[LAK on r2SCAN geometries] amorphous InGaZnO4 generated with a cooling rate of 3 K/ps, Zn atom (bonded to 5 O; 3.40 Å from the defect) at an O vacancy holding one H (charge -1; as H on metal; the missing O was bonded to 1 In, 1 Ga and 1 Zn; nearest metals In at 1.7 Å, Ga at 1.8 Å, Zn at 2.1 Å, Zn at 2.8 Å and Ga at 3.1 Å) (remark: such values missed their lab check; a learned potential made the glass; metals trap two of the electrons, and in HSE06 such forms are almost never as stable as charge +1): electric quadrupole interaction constant C_Q(⁶⁷Zn) = -17.3 MHz